Computed values

Task: estimate the hybrid DFT (HSE06) result for Ba2ZnSi3 [Fmmm].
Answer: mean density of states in a window of roughly ±0.4 eV centred on E_F 0.352 states/eV per atom

Task: estimate the DFT (r2SCAN) result for monoclinic Al₇GeC₄O₄ [Cm] (small pair separation).
Answer: shortest Ge···Ge pair distance d_min 2.741 angstrom

Task: estimate the hybrid DFT (HSE06) result for monoclinic ordered InGaS₂.₅Se₀.₅ [C2].
Answer: calculated band gap 0.98 eV

Task: estimate the DFT (r2SCAN) result for the Pb_Mg defect (next to 8 Pt and 4 Zn) in monoclinic ordered Mg₀.₇₅Zn₀.₂₅Pt [C2/m] (1-in-12 replacement).
Answer: substitution energy 2.28 eV

Q: What does DFT (PBEsol) give for the (010) surface of SrCuBiS3 [P21/m] (5.9 Å film)?
A: The calculated E_g (direct) is 0.746 eV.

Task: estimate the DFT (r2SCAN) result for a neutral In-on-Y antisite in Y3AgIn5 [P31m] (27-atom cell).
Answer: mean outward relaxation of the nearest neighbours around the defect 0.020 angstrom and maximum change in position of a host atom 0.273 angstrom

Task: estimate the DFT (PBEsol) result for hexagonal Al₂In₃Ti₃(10-10) [P-62m] (t_film = 6.4 Å).
Answer: mean density of states in a window of roughly ±0.2 eV centred on E_F 0.937 states/eV per atom

Q: What does hybrid DFT (HSE06) give for a neutral Zr vacancy (4-fold site) in Zr5TaGe4 [P4/m] (30-atom cell, from the pure elements) (remark: doubtful: it includes the strain energy of another functional's geometry)?
A: The E_form is 3.22 eV.

Task: estimate the optB88-vdW result for the V_Ge× defect (next to 3 Au) in monoclinic Au₅Ba₄Ge₃ [Cm] (supercell size: 36 atoms).
Answer: mean density of states in a window of roughly ±0.4 eV centred on E_F 0.423 states/eV per atom

Q: What does hybrid DFT (HSE06) give for the V_Ba× defect in monoclinic Zr₃Ba₂O₈ [C2/m] (26-atom supercell, elemental reference states) (remark: doubtful: it includes the strain energy of another functional's geometry)?
A: The E_form is 9.87 eV.

Q: What does DFT (PBEsol) give for tetragonal CuPd₄(110) [I4/mmm] (t_film = 7.7 Å)?
A: The calculated band gap is 0.00 eV.

Task: estimate the HSE12 result for Au substituting for Al (12-fold site) in Fe5Al8 [I-43m] (1 in 16) (remark: doubtful).
Answer: net spin magnetization integrated over the cell 21.61 μB

Task: estimate the DFT (PBEsol) result for a neutral Sb-on-Ge antisite in Ti5Ge2Sb [I4/mcm] (32-atom cell).
Answer: mean density of states in a window of roughly ±0.4 eV centred on E_F 0.942 states/eV per atom

Q: What does DFT (r2SCAN) give for tetragonal AlMnSi(001) [P4/nmm] (t_film = 11.4 Å)?
A: The mean density of states in a window of roughly ±0.2 eV centred on E_F is 0.414 states/eV per atom, the spin polarization near the Fermi level is 20.25 % and the largest local magnetic moment (spin contribution) is 2.382 μB.

Task: estimate the rev-vdW-DF2 result for the S_Se× defect in rhombohedral Bi₄SeS₂ [R-3m] (28-atom supercell, elemental reference states).
Answer: E_form -0.15 eV

Task: estimate the DFT (r2SCAN) result for a neutral In vacancy in La6In2O [Fm-3m] (36-atom cell).
Answer: mean outward relaxation of the nearest neighbours around the defect 0.031 angstrom and maximum change in position of a host atom 0.127 angstrom

Task: estimate the v2-sregTM result for tetragonal GaZnNb(100) [P4/nmm] (t_film = 9.2 Å).
Answer: electron work function 4.45 eV

Q: What does SOGGA give for the Te_Sb defect (next to 5 In and 1 Sb) in monoclinic In₃AsSb₂ [Cm] (1-in-8 replacement) (remark: doubtful: it includes the strain energy of another functional's geometry)?
A: The substitution energy is -0.56 eV.

Task: estimate the DFT (r2SCAN) result for monoclinic NiY₂Si₂(001) [C2/m] (t_film = 8.8 Å).
Answer: electron work function 3.01 eV

Task: estimate the hybrid DFT (HSE06) result for tetragonal Al₂Cu₄Ag(100) [I4/mmm] (t_film = 4.5 Å) (remark: doubtful: it includes the strain energy of another functional's geometry).
Answer: surface energy 1.41 J/m^2

Q: What does hybrid DFT (HSE06) give for the (11-20) surface of Ba4SSe3 [R-3m] (6.9 Å film)?
A: The calculated band gap is 1.92 eV.

Q: What does optB86b-vdW give for tetragonal AuRh₂Hf₂ [P4/mbm] (remark: doubtful)?
A: The mean density of states in a window of roughly ±0.2 eV centred on E_F is 0.774 states/eV per atom.

Q: What does SOGGA give for Cu substituting for Zn in Zn2AlNO2 [Cmc21] (1 in 12)?
A: The net spin magnetization integrated over the cell is 0.999 μB and the largest local magnetic moment (spin contribution) is 0.522 μB.

Task: estimate the DFT (r2SCAN) result for the Hf_Al defect in B2 AlCo (x_Hf = 6.25%).
Answer: a-axis lattice constant 2.847 angstrom, ⟨d_NN⟩ (dopant site, 8-fold coordination) 2.514 angstrom and change in cell volume per atom 2.514 %

Task: estimate the MACE-MPA-0 (machine-learned potential) result for the Te_Br defect in tetragonal GaCuBr₄ [I-4] (1-in-20 replacement).
Answer: substitution energy 1.57 eV

Task: estimate the DFT (r2SCAN) result for trigonal MoTa₂Ti₆(11-20) [P-3] (t_film = 7.8 Å).
Answer: surface energy 2.22 J/m^2

Q: What does DFT (PBEsol) give for a neutral P vacancy (6-fold site) in Cs3RbAu2P2 [Pm] (32-atom cell)?
A: The calculated widest band gap in the vicinity of the Fermi level is 0.620 eV and the calculated energy gap between occupied and unoccupied states is 0.000 eV.

Q: What does DFT (PBEsol) give for the In_W defect in cubic WO₂ [Fm-3m] (1-in-8 replacement)?
A: The mean density of states in a window of roughly ±0.4 eV centred on E_F is 0.999 states/eV per atom.

Task: estimate the r²SCAN+rVV10 result for the (10-10) surface of BaMnP2Se8 [P-3] (10.5 Å film).
Answer: total magnetic moment per atom 0.25 μB per atom

Q: What does DFT (r2SCAN) give for rhombohedral ordered Hf₁.₅Zr₀.₅Se₃ [R-3]?
A: The calculated band gap is 0.00 eV.

Task: estimate the r²SCAN+SOC result for the (010) surface of Sc5ZrP6 [C2/m] (5.6 Å film) (remark: doubtful: it includes the strain energy of another functional's geometry).
Answer: surface energy 1.72 J/m^2

Task: estimate the r²SCAN+rVV10 result for trigonal IrZr₃Hf₃Sb₂ [P31m].
Answer: mean density of states in a window of roughly ±0.4 eV centred on E_F 0.673 states/eV per atom